Relaxed structures from a DFT study of an extra Cl atom in amorphous Ta50N32O18

They can include metastable forms, forms that only their symmetry keeps from distorting, and reference structures, such as a clean host or a free molecule. Many lattices were held, and may come from another functional. Learned potentials proposed many of the starting structures, and made any amorphous part.

A cell of the glass after its guest was taken out (36 N, 20 O and 56 Ta atoms), relaxed in r2SCAN:
112
Lattice="11.3117 -0.0504 -0.1958 -0.054 11.1777 -0.075 -0.2001 -0.0748 10.9276" pbc="T T T"
N 7.996 3.346 0.048
O 3.686 0.378 0.339
N 6.954 6.173 0.295
N 1.421 6.554 0.331
Ta 9.688 2.184 0.505
Ta 3.784 4.54 0.517
O 0.491 9.345 0.528
Ta 10.852 7.244 0.692
Ta 9.872 10.078 0.663
N 5.514 3.808 0.9
O 0.368 2.455 1.035
Ta 8.908 5.148 0.959
N 4.284 6.527 1.036
Ta 0.437 4.492 1.095
Ta 7.564 7.993 1.166
O 8.055 1.094 1.318
Ta 6.625 10.629 1.408
N 2.869 8.959 1.514
Ta 7.051 2.801 1.823
N 2.371 4.293 1.857
O 10.388 0.491 2.014
Ta 2.448 6.647 2.129
N 9.233 6.947 2.129
N 8.42 9.747 2.148
Ta 3.662 10.939 2.128
Ta 4.787 8.426 2.161
O 5.434 1.064 2.297
Ta 5.699 5.531 2.321
Ta 1.041 9.095 2.603
O 1.72 0.075 2.741
N 7.633 4.658 2.714
Ta 0.506 1.825 2.949
N 6.606 7.347 3.073
Ta 9.762 8.583 3.297
Ta 8.789 0.472 3.387
Ta 9.44 3.62 3.369
N 0.16 3.856 3.411
Ta 3.426 4.228 3.584
N 7.787 2.229 3.832
Ta 0.091 5.882 3.916
N 2.222 5.86 4.032
Ta 6.855 9.301 4.013
O 2.122 2.317 4.104
Ta 8.284 6.259 4.082
O 3.844 0.185 4.309
N 4.812 8.672 4.341
N 0.094 9.777 4.288
Ta 5.969 1.171 4.369
Ta 6.503 3.923 4.45
O 4.63 2.858 4.492
Ta 2.861 7.864 4.644
N 8.786 10 4.595
Ta 1.919 10.58 4.918
Ta 5.499 6.675 5.035
N 10.036 7.148 5
Ta 10.398 11.074 5.373
Ta 0.416 2.816 5.486
Ta 8.624 2.33 5.834
Ta 3.222 2.038 5.893
N 7.324 7.013 5.946
Ta 0.348 8.325 5.912
Ta 4.69 10.167 5.853
Ta 2.087 5.185 6.028
Ta 8.681 8.631 6.137
N 6.658 9.578 6.138
N 5.655 4.827 6.156
N 3.599 6.668 6.175
N 5.276 0.973 6.365
N 10.525 1.647 6.539
Ta 10.518 5.501 6.498
O 0.818 10.319 6.634
Ta 7.585 5.171 7.034
O 9.11 10.631 6.96
Ta 7.263 0.264 7.082
Ta 5.625 2.895 7.075
N 0.643 4.146 7.138
N 3.461 3.686 7.234
O 9.121 3.818 7.293
N 0.497 7.181 7.624
Ta 3.318 8.35 7.566
Ta 4.417 5.562 7.69
Ta 6.144 8.264 7.673
Ta 2.398 0.179 7.934
N 9.227 6.196 7.982
N 8.2 8.546 8.207
Ta 10.222 0.691 8.439
Ta 1.871 3.087 8.396
N 6.28 6.23 8.526
Ta 10.278 8.099 8.547
Ta 7.865 2.554 8.692
O 10.749 9.931 8.657
O 0.886 1.228 8.76
O 8.002 0.439 9.01
N 2.474 9.703 9.006
N 5.788 2.51 9.11
Ta 9.931 4.576 9.242
Ta 1.171 6.056 9.213
N 2.983 7.066 9.291
N 9.804 2.491 9.392
Ta 8.031 6.795 9.558
O 4.423 5.054 9.688
Ta 7.363 9.739 9.715
Ta 4.238 1.481 9.843
Ta 4.465 9.907 9.789
Ta 6.394 4.437 9.895
N 0.602 4.245 9.953
O 2.973 2.95 10.134
Ta 4.938 7.146 10.15
O 5.939 0.013 10.534
O 10.115 0.368 10.505
Ta 2.038 8.498 10.498
N 9.049 8.355 10.601

A cell of the glass with one added Cl atom (1 Cl, 36 N, 20 O and 56 Ta atoms), relaxed in r2SCAN:
113
Lattice="11.3117 -0.0504 -0.1958 -0.054 11.1777 -0.075 -0.2001 -0.0748 10.9276" pbc="T T T"
N 8.02 3.361 0.04
O 3.887 0.552 0.056
N 1.479 6.577 0.243
N 6.975 6.172 0.292
O 0.543 9.298 0.446
Ta 9.711 2.174 0.46
Ta 3.651 4.473 0.629
Ta 10.904 7.251 0.632
Ta 9.948 10.059 0.612
N 5.521 3.829 0.886
Ta 8.978 5.115 0.929
O 0.376 2.497 1.012
N 4.303 6.588 1.015
Ta 0.431 4.526 1.081
Ta 7.631 7.963 1.166
O 8.071 1.103 1.284
N 2.981 9.268 1.346
Ta 6.647 10.599 1.407
Ta 7.032 2.802 1.791
Ta 3.712 -0.021 1.919
O 10.406 0.518 1.94
Ta 2.464 6.585 2.033
Ta 4.761 8.493 2.088
N 8.468 9.752 2.101
O 5.58 1.111 2.2
Ta 5.744 5.521 2.228
N 9.349 6.904 2.157
Cl 2.993 2.627 2.265
Ta 1.132 9.104 2.531
O 1.778 0.052 2.605
N 7.669 4.655 2.703
Ta 0.443 1.857 2.942
N 6.6 7.32 3.042
Ta 8.832 0.493 3.332
Ta 9.803 8.608 3.251
Ta 9.465 3.601 3.361
N 0.251 3.841 3.414
N 7.788 2.219 3.811
Ta 3.584 4.477 3.791
Ta 0.009 5.964 3.773
N 2.126 5.923 3.947
Ta 6.887 9.269 3.949
O 3.931 0.175 4.134
Ta 8.241 6.267 4.069
N 4.828 8.683 4.219
N 0.116 9.875 4.175
Ta 5.969 1.164 4.328
Ta 6.53 3.932 4.451
Ta 2.886 7.875 4.52
N 8.782 10.015 4.535
O 4.68 2.845 4.592
O 1.557 1.533 4.663
Ta 1.994 10.627 4.753
N 9.979 7.191 4.946
Ta 5.479 6.692 5.007
Ta 10.353 11.044 5.345
N 2.411 3.809 5.376
Ta 0.418 3.035 5.593
Ta 4.686 10.169 5.742
Ta 8.617 2.297 5.8
Ta 0.357 8.36 5.772
N 7.286 7.017 5.96
Ta 1.761 5.628 6.065
N 3.619 6.593 6.091
Ta 8.67 8.642 6.091
N 6.65 9.592 6.086
Ta 3.252 2.039 6.153
N 5.573 4.804 6.174
N 5.285 0.956 6.331
Ta 10.331 5.528 6.396
N 10.543 1.628 6.507
O 0.855 10.395 6.471
O 9.037 10.634 6.891
Ta 7.508 5.179 7.029
Ta 7.173 0.248 7.13
Ta 5.672 2.887 7.092
N 0.541 4.265 7.22
O 9.068 3.824 7.268
N 0.507 7.067 7.428
Ta 3.37 8.344 7.43
Ta 6.144 8.315 7.659
N 3.627 3.341 7.763
Ta 4.31 5.482 7.766
Ta 2.21 0.127 7.893
N 9.187 6.169 7.981
N 8.23 8.501 8.166
Ta 10.14 0.655 8.399
Ta 10.336 8.03 8.414
Ta 1.682 3.05 8.548
N 6.198 6.246 8.537
O 10.727 9.903 8.541
Ta 7.867 2.551 8.681
O 0.801 1.213 8.819
N 2.494 9.701 8.928
O 8.062 0.418 9.006
N 5.854 2.469 9.141
Ta 1.216 6.081 9.127
Ta 9.931 4.579 9.204
N 3.072 7.051 9.175
Ta 4.03 1.728 9.36
N 9.818 2.498 9.356
Ta 8.03 6.778 9.543
Ta 4.537 10.069 9.533
Ta 7.503 9.68 9.724
O 4.371 5.029 9.819
N 0.586 4.306 9.93
Ta 6.344 4.423 9.934
Ta 4.975 7.153 10.133
O 2.743 2.93 10.292
Ta 2.169 8.494 10.409
O 6.072 10.963 10.421
O 10.168 0.365 10.463
N 9.089 8.315 10.57

A cell of the glass after its guest was taken out (36 N, 20 O and 56 Ta atoms), relaxed in r2SCAN:
112
Lattice="11.3117 -0.0504 -0.1958 -0.054 11.1777 -0.075 -0.2001 -0.0748 10.9276" pbc="T T T"
N 8.034 3.372 0.045
O 3.888 0.537 0.092
N 6.976 6.171 0.285
N 1.487 6.51 0.267
O 0.54 9.302 0.426
Ta 9.725 2.167 0.466
Ta 10.918 7.233 0.644
Ta 9.955 10.06 0.604
Ta 3.614 4.511 0.697
N 5.481 3.818 0.902
Ta 8.988 5.116 0.936
O 0.399 2.472 1.018
N 4.311 6.596 0.999
Ta 0.473 4.498 1.145
Ta 7.63 7.971 1.149
O 8.067 1.116 1.276
N 2.946 9.095 1.38
Ta 6.659 10.61 1.405
Ta 7.023 2.819 1.776
O 10.401 0.521 1.944
Ta 3.686 11.079 1.884
Ta 2.48 6.733 2.046
N 9.34 6.916 2.145
Ta 4.81 8.491 2.112
N 8.486 9.757 2.09
O 5.517 1.1 2.191
Ta 5.731 5.532 2.24
O 1.777 0.085 2.533
Ta 1.095 9.134 2.521
N 7.654 4.651 2.7
Ta 0.495 1.858 2.932
N 6.611 7.341 3.031
Ta 8.82 0.495 3.333
Ta 9.796 8.609 3.251
Ta 9.471 3.62 3.362
N 0.275 3.85 3.407
Ta 3.433 4.377 3.573
N 7.79 2.229 3.814
Ta 0.029 5.982 3.776
N 2.156 5.961 3.937
Ta 6.88 9.276 3.969
O 3.929 0.127 4.098
Ta 8.235 6.258 4.057
N 0.112 9.886 4.187
Ta 5.936 1.205 4.303
O 4.536 2.794 4.331
N 4.839 8.677 4.264
Ta 6.461 3.911 4.435
N 8.774 10.012 4.537
O 1.677 1.596 4.568
Ta 2.891 7.914 4.566
Ta 1.976 10.656 4.758
N 9.981 7.187 4.945
Ta 5.456 6.65 5.028
Ta 10.348 11.054 5.344
N 2.411 3.832 5.385
Ta 0.441 3.017 5.592
Ta 8.621 2.321 5.801
Ta 0.349 8.376 5.79
Ta 4.678 10.191 5.758
N 7.263 7.019 5.94
Ta 3.289 2.087 6.131
Ta 1.798 5.616 6.052
N 3.611 6.654 6.147
Ta 8.674 8.632 6.094
N 6.648 9.605 6.094
N 5.539 4.778 6.151
N 5.289 0.978 6.306
Ta 10.337 5.509 6.386
N 10.546 1.638 6.505
O 0.855 10.409 6.487
O 9.046 10.619 6.899
Ta 7.499 5.184 7.022
Ta 7.2 0.269 7.104
Ta 5.683 2.878 7.126
N 0.552 4.258 7.225
O 9.068 3.829 7.273
N 0.502 7.051 7.425
Ta 3.374 8.376 7.464
Ta 6.146 8.33 7.663
N 3.641 3.332 7.803
Ta 4.292 5.434 7.775
Ta 2.248 0.143 7.888
N 9.197 6.16 7.982
N 8.229 8.49 8.163
Ta 10.151 0.649 8.393
Ta 10.335 8.017 8.424
N 6.198 6.254 8.512
O 10.73 9.889 8.547
Ta 1.699 3.043 8.583
Ta 7.88 2.556 8.689
O 0.81 1.204 8.81
O 8.072 0.425 8.996
N 2.494 9.728 8.951
Ta 1.218 6.051 9.121
N 5.871 2.442 9.178
Ta 9.946 4.575 9.223
N 3.052 7.053 9.175
Ta 4.042 1.742 9.449
N 9.827 2.493 9.36
Ta 8.024 6.77 9.537
Ta 4.523 10.057 9.608
Ta 7.504 9.685 9.709
O 4.39 5.037 9.811
N 0.59 4.282 9.948
Ta 6.342 4.418 9.939
Ta 4.963 7.15 10.111
O 2.746 2.929 10.367
Ta 2.122 8.487 10.397
O 6.086 10.982 10.418
O 10.179 0.363 10.46
N 9.101 8.307 10.565

A cell of the glass after its guest was taken out (36 N, 20 O and 56 Ta atoms), relaxed in r2SCAN:
112
Lattice="11.3117 -0.0504 -0.1958 -0.054 11.1777 -0.075 -0.2001 -0.0748 10.9276" pbc="T T T"
N 8.029 3.386 0.039
O 3.9 0.598 0.084
N 7.061 6.181 0.236
O 0.596 9.434 0.449
Ta 9.706 2.151 0.454
N 1.58 6.091 0.463
Ta 9.976 10.024 0.579
Ta 3.549 4.629 0.706
Ta 11.067 7.179 0.697
N 5.46 3.897 0.922
Ta 9.03 5.101 0.932
O 0.368 2.405 1.02
Ta 7.699 7.964 1.034
N 4.359 6.641 1.051
O 8.047 1.132 1.247
Ta 0.446 4.422 1.182
Ta 6.674 10.622 1.386
N 3.018 9.209 1.467
Ta 6.99 2.854 1.754
Ta 3.755 -0.021 1.946
O 10.376 0.482 1.93
Ta 2.523 6.761 2.128
N 9.419 6.892 2.131
Ta 4.88 8.516 2.085
N 8.484 9.718 2.064
O 5.54 1.124 2.175
Ta 5.689 5.554 2.312
Ta 1.112 9.139 2.507
O 1.763 0.085 2.553
N 7.638 4.671 2.695
N 6.653 7.425 2.837
Ta 0.474 1.797 2.97
Ta 9.807 8.601 3.244
Ta 8.791 0.477 3.309
Ta 9.432 3.611 3.355
N 0.267 3.816 3.373
Ta 3.383 4.406 3.625
Ta -0.033 5.98 3.739
N 7.738 2.219 3.77
N 2.071 5.961 3.987
Ta 8.109 6.338 4.019
Ta 6.858 9.253 3.985
O 3.948 0.096 4.066
N 0.124 9.789 4.207
Ta 5.925 1.17 4.321
O 4.544 2.814 4.322
N 4.845 8.631 4.282
O 1.874 1.691 4.457
Ta 6.477 3.921 4.46
N 8.773 9.984 4.516
Ta 2.908 7.875 4.606
Ta 1.941 10.7 4.725
N 9.919 7.164 4.942
Ta 5.325 6.602 5.244
Ta 10.36 11.052 5.288
N 2.363 3.884 5.508
Ta 0.467 2.904 5.585
Ta 8.604 2.263 5.768
Ta 4.65 10.154 5.788
N 7.205 7.033 5.923
Ta 0.298 8.32 5.865
Ta 10.107 5.185 5.996
Ta 3.265 2.096 6.111
Ta 8.687 8.61 6.097
N 6.633 9.569 6.097
N 5.496 4.711 6.159
Ta 1.643 5.637 6.169
N 5.252 0.939 6.298
N 3.47 6.631 6.263
N 10.518 1.603 6.504
O 0.845 10.382 6.479
O 9.049 10.598 6.874
Ta 7.473 5.197 7.017
Ta 7.166 0.207 7.107
Ta 5.676 2.819 7.119
O 8.975 3.746 7.245
N 0.312 4.278 7.237
N 0.929 7.366 7.608
Ta 3.212 8.319 7.605
Ta 4.329 5.424 7.736
Ta 6.175 8.262 7.66
N 3.685 3.335 7.807
N 9.396 6.125 7.81
Ta 2.147 0.233 7.854
N 8.282 8.446 8.14
Ta 10.148 0.618 8.374
Ta 1.733 3.182 8.532
Ta 10.447 7.992 8.454
N 6.26 6.219 8.557
O 10.756 9.908 8.552
Ta 7.835 2.529 8.684
O 0.774 1.308 8.816
N 2.427 9.856 8.94
O 8.056 0.404 8.974
Ta 10.069 4.477 9.02
N 5.85 2.466 9.204
N 9.789 2.475 9.334
Ta 1.334 6.175 9.294
Ta 4.014 1.806 9.436
Ta 4.525 10.169 9.439
Ta 8.162 6.693 9.463
N 3.043 7.209 9.477
Ta 7.502 9.629 9.667
O 4.402 5.117 9.79
N 0.578 4.278 9.891
Ta 6.348 4.454 9.953
Ta 5.014 7.181 10.138
O 10.125 0.35 10.445
O 2.741 3.012 10.352
O 6.083 10.928 10.4
N 9.22 8.25 10.538
Ta 2.179 8.738 10.482

A cell of the glass with one added Cl atom (1 Cl, 36 N, 20 O and 56 Ta atoms), relaxed in r2SCAN:
113
Lattice="11.3117 -0.0504 -0.1958 -0.054 11.1777 -0.075 -0.2001 -0.0748 10.9276" pbc="T T T"
N 8.009 3.367 0.068
N 6.95 6.172 0.307
O 3.556 0.847 0.496
Ta 3.729 4.657 0.525
N 1.35 6.093 0.539
Ta 9.659 2.138 0.552
O 0.504 9.422 0.578
Ta 9.857 9.98 0.69
Ta 10.973 7.162 0.762
N 5.486 3.851 0.86
Ta 8.966 5.139 1.025
O 0.328 2.34 1.148
N 4.243 6.655 1.113
Ta 7.532 7.985 1.189
O 7.975 1.098 1.287
Ta 0.423 4.366 1.306
N 3.01 9.412 1.415
Ta 6.588 10.637 1.364
Ta 6.98 2.834 1.781
O 10.344 0.446 1.993
N 2.476 4.078 1.973
Ta 3.687 0.035 2.137
N 9.235 6.964 2.123
O 5.533 1.171 2.23
Ta 2.42 6.511 2.229
Ta 4.663 8.431 2.18
N 8.383 9.734 2.156
Ta 5.728 5.564 2.258
Ta 1.174 9.068 2.598
O 1.703 0.111 2.733
N 7.651 4.649 2.713
Ta 0.378 1.752 3.108
N 6.63 7.361 3.08
Ta 9.805 8.575 3.316
Ta 8.832 0.474 3.39
Ta 9.428 3.598 3.434
N 0.185 3.776 3.562
Ta 3.594 4.305 3.572
N 7.815 2.208 3.823
Ta 0.116 5.832 4.028
Ta 6.864 9.342 3.967
N 2.272 5.823 4.138
Ta 8.327 6.256 4.082
O 3.899 0.224 4.204
Ta 6.019 1.172 4.314
N 4.816 8.709 4.315
N 0.107 9.765 4.261
O 4.634 2.818 4.396
Ta 6.566 3.914 4.44
O 1.86 1.917 4.508
N 8.793 10.007 4.576
Ta 2.899 7.837 4.652
Ta 1.918 10.705 4.754
Ta 5.594 6.681 4.909
N 10.089 7.178 5.006
Ta 10.378 11.052 5.404
Ta 0.301 2.883 5.68
Ta 3.347 2.099 5.942
Ta 8.568 2.283 5.883
N 7.382 6.972 5.944
Ta 0.441 8.37 5.888
Ta 4.639 10.248 5.872
N 5.708 4.78 6.087
Ta 2.162 5.255 6.122
Ta 8.682 8.644 6.113
N 6.629 9.542 6.074
N 5.274 1.051 6.237
N 3.89 6.772 6.182
O 0.88 10.412 6.538
Ta 10.612 5.66 6.565
N 10.415 1.594 6.664
O 8.932 10.634 6.92
O 1.609 1.877 7.021
Ta 7.626 5.129 7.04
Ta 5.699 2.901 7.125
Ta 6.976 0.189 7.213
N 0.666 4.281 7.241
N 3.48 3.727 7.289
O 9.098 3.749 7.373
Ta 6.209 8.158 7.554
Ta 4.535 5.478 7.668
N 0.598 7.321 7.739
Ta 2.836 7.791 7.672
Ta 2.509 0.149 7.781
N 9.27 6.144 8.041
N 8.171 8.481 8.21
Ta 9.933 0.595 8.483
N 6.319 6.199 8.525
Ta 1.902 3.171 8.598
Ta 10.297 8.052 8.604
O 10.641 9.91 8.619
Ta 7.847 2.567 8.778
N 2.429 9.603 8.751
Ta 4.546 9.936 8.831
O 7.892 0.39 9.071
N 5.761 2.539 9.177
Ta 9.969 4.509 9.288
Ta 1.144 6.056 9.401
N 9.798 2.43 9.453
Cl 0.961 1.007 9.568
Ta 8.046 6.742 9.581
O 4.389 5.168 9.677
N 2.833 7.159 9.73
Ta 7.255 9.631 9.715
Ta 4.267 1.411 9.798
Ta 6.347 4.447 9.925
N 0.607 4.119 9.972
O 3.101 3.019 10.149
Ta 4.914 7.19 10.156
O 5.612 10.932 10.354
O 9.894 0.286 10.536
Ta 2.098 8.807 10.468
N 9.055 8.281 10.631

A cell of the glass after its guest was taken out (36 N, 20 O and 56 Ta atoms), relaxed in r2SCAN:
112
Lattice="11.3117 -0.0504 -0.1958 -0.054 11.1777 -0.075 -0.2001 -0.0748 10.9276" pbc="T T T"
N 8.027 3.345 0.058
N 6.964 6.162 0.303
O 3.507 0.811 0.486
Ta 9.701 2.126 0.529
Ta 3.737 4.675 0.536
N 1.35 6.132 0.531
O 0.5 9.366 0.575
Ta 9.864 9.992 0.676
Ta 10.957 7.168 0.783
N 5.492 3.842 0.863
Ta 8.974 5.121 1.015
O 0.368 2.336 1.14
N 4.256 6.661 1.117
Ta 7.539 7.977 1.182
O 7.987 1.089 1.263
Ta 0.427 4.368 1.287
N 3.01 9.4 1.413
Ta 6.588 10.628 1.351
Ta 6.987 2.825 1.77
O 10.337 0.461 1.97
N 2.475 4.092 1.969
Ta 3.696 0.025 2.144
N 9.225 6.958 2.124
N 8.381 9.734 2.137
O 5.529 1.166 2.222
Ta 2.425 6.513 2.229
Ta 4.669 8.435 2.184
Ta 5.728 5.553 2.269
Ta 1.182 9.071 2.602
O 1.705 0.118 2.727
N 7.645 4.637 2.709
Ta 0.381 1.76 3.103
N 6.624 7.357 3.081
Ta 9.803 8.584 3.306
Ta 8.814 0.473 3.367
Ta 9.424 3.591 3.442
N 0.18 3.774 3.566
Ta 3.585 4.301 3.579
N 7.794 2.197 3.813
Ta 0.108 5.836 4.012
Ta 6.853 9.339 3.971
N 2.263 5.824 4.135
Ta 8.322 6.252 4.069
O 3.905 0.208 4.202
N 0.102 9.785 4.242
Ta 5.993 1.17 4.338
N 4.816 8.709 4.329
O 4.615 2.814 4.42
Ta 6.554 3.907 4.448
O 1.839 1.905 4.524
N 8.782 10.011 4.56
Ta 2.902 7.843 4.652
Ta 1.923 10.716 4.742
Ta 5.595 6.682 4.931
N 10.095 7.186 4.97
Ta 10.363 11.06 5.385
Ta 0.276 2.901 5.696
Ta 8.539 2.271 5.882
N 7.396 6.961 5.945
Ta 0.454 8.395 5.857
Ta 4.629 10.256 5.894
Ta 3.298 2.159 5.983
N 5.706 4.777 6.1
Ta 2.15 5.246 6.115
Ta 8.689 8.636 6.097
N 6.623 9.537 6.079
N 3.859 6.736 6.161
N 5.245 1.053 6.275
O 0.885 10.449 6.521
Ta 10.671 5.781 6.565
N 10.389 1.582 6.664
O 8.929 10.604 6.915
Ta 7.614 5.117 7.049
O 1.553 1.885 7.056
Ta 6.993 0.203 7.201
Ta 5.672 2.898 7.158
N 3.444 3.765 7.313
N 0.598 4.311 7.285
O 9.02 3.683 7.423
Ta 6.229 8.179 7.574
Ta 4.545 5.503 7.67
N 0.619 7.367 7.742
Ta 2.838 7.809 7.664
Ta 2.46 0.162 7.802
N 9.303 6.114 8.04
N 8.214 8.468 8.202
Ta 9.921 0.532 8.478
N 6.335 6.205 8.536
Ta 1.878 3.164 8.633
Ta 10.319 8.081 8.597
O 10.783 9.964 8.566
Ta 7.852 2.551 8.809
N 2.393 9.632 8.764
Ta 4.516 9.938 8.861
O 7.923 0.384 9.082
N 5.728 2.525 9.189
Ta 10.01 4.452 9.232
N 9.861 2.392 9.427
Ta 1.159 6.069 9.39
Ta 8.08 6.718 9.573
O 4.39 5.167 9.677
N 2.846 7.164 9.719
Ta 7.266 9.614 9.707
Ta 4.183 1.426 9.818
Ta 6.341 4.439 9.935
N 0.63 4.113 10.004
O 3.072 3.034 10.172
Ta 4.927 7.196 10.152
O 5.611 10.935 10.329
O 10.082 0.275 10.494
Ta 2.096 8.798 10.469
N 9.07 8.279 10.62

A cell of the glass with one added Cl atom (1 Cl, 36 N, 20 O and 56 Ta atoms), relaxed in r2SCAN:
113
Lattice="11.3117 -0.0504 -0.1958 -0.054 11.1777 -0.075 -0.2001 -0.0748 10.9276" pbc="T T T"
N 7.926 3.342 0.068
N 6.909 6.111 0.316
Cl 0.978 10.557 0.298
Ta 9.589 2.143 0.515
Ta 3.436 4.646 0.602
N 1.548 5.959 0.575
Ta 11.015 7.089 0.71
Ta 9.835 10.008 0.661
N 5.324 3.618 0.811
O 3.636 0.78 0.879
O 0.254 2.344 0.958
Ta 8.918 5.097 1.004
N 4.281 6.601 1.054
Ta 0.423 4.341 1.229
Ta 7.611 7.908 1.169
O 7.978 1.066 1.332
Ta 6.667 10.573 1.398
N 3.021 9.08 1.659
Ta 6.941 2.762 1.841
N 2.399 3.541 1.928
O 10.371 0.5 2.021
N 9.3 6.91 2.134
Ta 5.637 5.422 2.164
Ta 2.456 6.839 2.197
Ta 4.891 8.331 2.182
N 8.44 9.705 2.153
Ta 3.765 10.963 2.35
O 5.575 1.039 2.419
Ta 1.061 9.2 2.501
N 7.597 4.612 2.704
O 1.754 0.12 2.927
Ta 0.575 1.868 2.891
N 6.615 7.281 3.062
Ta 9.786 8.556 3.305
Ta 8.837 0.445 3.412
Ta 9.422 3.602 3.39
N 0.155 3.858 3.389
Ta 3.304 4.17 3.575
N 7.791 2.194 3.844
Ta 0.077 5.888 3.917
N 2.244 5.917 4.024
Ta 6.847 9.294 4.026
Ta 8.285 6.219 4.083
O 2.036 2.353 4.279
N 4.788 8.722 4.326
N 0.056 9.747 4.262
O 3.809 0.302 4.43
Ta 6.483 3.909 4.43
Ta 5.994 1.209 4.464
O 4.574 2.889 4.54
N 8.758 9.968 4.598
Ta 2.852 7.927 4.715
Ta 5.531 6.641 4.892
Ta 1.851 10.573 4.872
N 10.025 7.139 5.005
Ta 10.334 11.061 5.389
Ta 0.319 2.821 5.492
Ta 3.177 1.934 5.934
Ta 8.569 2.291 5.862
Ta 0.352 8.299 5.926
Ta 2.067 5.312 6.042
N 7.299 6.959 5.956
Ta 4.622 10.229 5.975
N 5.68 4.787 6.13
Ta 8.65 8.6 6.125
N 6.602 9.522 6.124
N 3.85 6.724 6.17
N 5.172 1.031 6.435
Ta 10.516 5.554 6.532
N 10.466 1.637 6.563
O 0.754 10.278 6.601
O 8.996 10.633 6.941
Ta 7.581 5.13 7.022
Ta 5.622 2.898 7.097
N 0.619 4.169 7.074
Ta 7.072 0.175 7.153
N 3.423 3.606 7.253
O 9.101 3.798 7.319
Ta 2.819 7.829 7.623
Ta 6.17 8.143 7.595
Ta 4.414 5.408 7.687
Ta 2.138 0.123 7.796
N 0.562 7.307 7.768
N 9.234 6.186 8.034
N 8.139 8.492 8.231
Ta 1.751 3.102 8.329
Ta 10.088 0.692 8.434
N 6.249 6.173 8.532
Ta 10.261 8.1 8.64
O 10.676 9.955 8.621
Ta 7.796 2.523 8.728
N 2.474 9.586 8.733
O 0.821 1.274 8.776
Ta 4.502 10.085 8.922
O 7.875 0.389 9.018
O 3.603 0.693 9.171
N 5.723 2.486 9.152
Ta 9.938 4.537 9.258
N 9.728 2.468 9.414
Ta 1.128 6.096 9.408
Ta 8.01 6.731 9.6
N 2.88 7.09 9.639
O 4.342 5.087 9.737
Ta 7.289 9.637 9.738
N 0.547 4.171 9.835
Ta 6.287 4.417 9.922
O 2.88 3.025 10.088
Ta 4.909 7.135 10.12
O 5.714 10.878 10.431
O 9.804 0.331 10.477
Ta 4.38 1.918 10.512
Ta 2.418 8.755 10.542
N 9.133 8.259 10.616

A cell of the glass after its guest was taken out (36 N, 20 O and 56 Ta atoms), relaxed in r2SCAN:
112
Lattice="11.3117 -0.0504 -0.1958 -0.054 11.1777 -0.075 -0.2001 -0.0748 10.9276" pbc="T T T"
N 7.935 3.337 0.061
N 6.903 6.133 0.315
Ta 9.607 2.112 0.514
Ta 3.449 4.663 0.6
N 1.532 5.963 0.555
Ta 11.008 7.106 0.729
Ta 9.973 10.002 0.673
O 3.595 0.755 0.789
N 5.332 3.636 0.796
O 0.271 2.342 0.977
Ta 8.926 5.079 0.997
N 4.293 6.639 1.067
Ta 0.416 4.338 1.229
Ta 7.606 7.924 1.187
O 7.973 1.047 1.301
Ta 6.631 10.54 1.405
N 2.907 9.107 1.495
Ta 6.945 2.752 1.826
N 2.422 3.558 1.92
O 10.375 0.482 2.027
N 9.285 6.902 2.142
N 8.464 9.717 2.122
Ta 5.642 5.441 2.16
Ta 2.459 6.802 2.185
Ta 4.812 8.392 2.236
Ta 3.679 10.974 2.296
O 5.531 1.024 2.4
Ta 1.046 9.116 2.541
N 7.592 4.608 2.696
O 1.702 0.1 2.829
Ta 0.56 1.852 2.898
N 6.583 7.285 3.069
Ta 9.771 8.548 3.309
Ta 8.816 0.434 3.399
Ta 9.421 3.589 3.384
N 0.156 3.853 3.402
Ta 3.33 4.171 3.562
N 7.779 2.187 3.831
Ta 0.076 5.895 3.905
N 2.238 5.9 4.02
Ta 6.845 9.264 4.044
Ta 8.276 6.219 4.086
O 2.03 2.319 4.269
N 0.041 9.76 4.276
O 3.799 0.28 4.398
Ta 5.979 1.186 4.445
Ta 6.486 3.902 4.424
N 4.805 8.709 4.372
O 4.585 2.878 4.531
N 8.747 9.969 4.602
Ta 2.858 7.923 4.702
Ta 1.848 10.587 4.849
Ta 5.527 6.633 4.914
N 10.015 7.141 5.008
Ta 10.326 11.052 5.392
Ta 0.32 2.803 5.499
Ta 3.18 1.946 5.926
Ta 8.565 2.281 5.861
Ta 0.349 8.31 5.911
Ta 2.075 5.298 6.032
N 7.301 6.959 5.963
Ta 4.637 10.226 5.978
N 5.682 4.784 6.13
Ta 8.652 8.604 6.144
N 6.621 9.539 6.147
N 3.826 6.729 6.181
N 5.188 1.029 6.424
Ta 10.53 5.573 6.534
N 10.464 1.629 6.577
O 0.77 10.289 6.591
Ta 7.574 5.127 7.037
O 9.026 10.611 6.977
Ta 5.625 2.897 7.102
N 0.614 4.171 7.07
Ta 7.092 0.19 7.201
N 3.426 3.617 7.25
O 9.075 3.771 7.344
Ta 2.804 7.835 7.646
Ta 6.181 8.177 7.628
Ta 4.419 5.42 7.693
N 0.564 7.302 7.748
Ta 2.144 0.15 7.779
N 9.242 6.171 8.042
N 8.176 8.484 8.247
Ta 1.753 3.107 8.32
Ta 10.127 0.668 8.457
N 6.242 6.199 8.55
Ta 7.808 2.534 8.748
Ta 10.296 8.088 8.667
N 2.465 9.621 8.739
O 10.797 9.931 8.661
O 0.848 1.279 8.785
Ta 4.496 10.071 8.95
O 7.971 0.377 9.075
O 3.635 0.706 9.129
N 5.73 2.498 9.149
Ta 9.95 4.529 9.258
N 9.745 2.438 9.427
Ta 1.132 6.079 9.382
Ta 8.015 6.734 9.606
O 4.306 5.139 9.734
N 2.814 7.195 9.706
Ta 7.312 9.639 9.744
N 0.55 4.155 9.84
Ta 6.269 4.436 9.922
O 2.889 3.041 10.075
Ta 4.869 7.187 10.123
O 5.735 10.89 10.422
O 10.11 0.285 10.515
Ta 4.378 1.929 10.5
Ta 2.055 8.79 10.504
N 9.152 8.257 10.635
